Computed values

Within DFT (r2SCAN), Th<sub>4</sub>Ge<sub>3</sub>N<sub>2</sub> (space group C2/m) is found to have a g(E<sub>F</sub>) of 0.12 per eV per atom.

Within DFT (r2SCAN), copper germanide (Cu<sub>5</sub>Ge<sub>4</sub>) (space group C2) is found to have a g(E<sub>F</sub>) of 0.32 per eV per atom.

Within DFT (r2SCAN), CoIr<sub>3</sub> intermetallic (space group R-3m) is found to have a g(E<sub>F</sub>) of 0.91 per eV per atom.

Within DFT (r2SCAN), Mg<sub>8</sub>ZnAl<sub>2</sub> intermetallic (space group Immm) is found to have a g(E<sub>F</sub>) of 0.34 per eV per atom.

BaLa<sub>3</sub>In<sub>4</sub> intermetallic (space group Pmma) was studied in DFT (r2SCAN), where its g(E<sub>F</sub>) equals 0.55 per eV per atom.

Within DFT (r2SCAN), Rh6Sn3B2Bi2 (space group P-62m) is found to have a g(E<sub>F</sub>) of 0.40 per eV per atom.

Within DFT (r2SCAN), LaAg2TeO6 (space group P21/c) is found to have a g(E<sub>F</sub>) of 0.21 per eV per atom.

Within r2SCAN+rVV10, AgBiSnSe4 (space group Imma) is found to have a g(E<sub>F</sub>) of 0.041 per eV per atom.

Within DFT (r2SCAN), Hf5VN6 (space group C2/m) is found to have a g(E<sub>F</sub>) of 0.34 per eV per atom.

Sr<sub>2</sub>AgIn<sub>2</sub> intermetallic (space group C2/m) was studied in DFT (r2SCAN), where its g(E<sub>F</sub>) equals 0.55 per eV per atom.

Within r2SCAN+U+rVV10, potassium copper chloride (K<sub>2</sub>Cu<sub>2</sub>Cl<sub>5</sub>) (space group Ima2) is found to have a g(E<sub>F</sub>) of 0.29 per eV per atom.

Within DFT (r2SCAN), hafnium palladium antimonide (Hf<sub>3</sub>PdSb<sub>7</sub>) (space group Pnma) is found to have a g(E<sub>F</sub>) of 0.29 per eV per atom.

HfPdZn (space group Cmcm) was studied in DFT (r2SCAN), where its g(E<sub>F</sub>) equals 0.46 per eV per atom.

Within r2SCAN+rVV10, barium copper bismuth antimonide (BaCu<sub>2</sub>BiSb) (space group P4/nmm) is found to have a g(E<sub>F</sub>) of 0.31 per eV per atom.

Within DFT (r2SCAN), Ca<sub>3</sub>Ag<sub>4</sub>Sn<sub>2</sub> intermetallic (space group C2/m) is found to have a g(E<sub>F</sub>) of 0.54 per eV per atom.

MnPdAuZn intermetallic (space group I-4m2) was studied in DFT (r2SCAN), where its g(E<sub>F</sub>) equals 0.41 per eV per atom.

Within DFT (r2SCAN), francium rubidium zinc fluoride (Fr<sub>2</sub>RbZnF<sub>6</sub>) (space group Fm-3m) is found to have a g(E<sub>F</sub>) of 0.72 per eV per atom.

Within DFT (r2SCAN), Ca<sub>3</sub>PdAu<sub>8</sub> intermetallic (space group R3m) is found to have a g(E<sub>F</sub>) of 0.36 per eV per atom.

Hf<sub>9</sub>InSn<sub>2</sub> intermetallic (space group P4/mmm) was studied in DFT (r2SCAN), where its g(E<sub>F</sub>) equals 0.58 per eV per atom.

La<sub>5</sub>Cu<sub>2</sub>Ga<sub>3</sub>Al<sub>15</sub> intermetallic (space group I4mm) was studied in DFT (r2SCAN), where its g(E<sub>F</sub>) equals 0.47 per eV per atom.

Within DFT (r2SCAN), SnGeP<sub>2</sub> (space group Ima2) is found to have a g(E<sub>F</sub>) of 0.24 per eV per atom.

Within r2SCAN+rVV10, thallium uranium neptunium sulfide (Tl<sub>3</sub>UNp<sub>3</sub>S<sub>8</sub>) (space group R-3m) is found to have a g(E<sub>F</sub>) of 0.22 per eV per atom.

Within DFT (r2SCAN), indium molybdenum selenide (InMo<sub>3</sub>Se<sub>3</sub>) (space group P6<sub>3</sub>/m) is found to have a g(E<sub>F</sub>) of 0.017 per eV per atom.

Within DFT (r2SCAN), YSc<sub>2</sub>CuAl<sub>3</sub>Ge<sub>2</sub> (space group Amm2) is found to have a g(E<sub>F</sub>) of 0.41 per eV per atom.